Simulation summary

rev-vdW-DF2 predicts that CH₃N(CH₃)CHO_ads on copper (111) has a shortest O-Cu distance (adsorbate O, surface Cu) of 2.13 Å, a longest carbon-nitrogen bond length in the adsorbate of 1.46 Å and a r(C–O) within the adsorbate of 1.25 Å.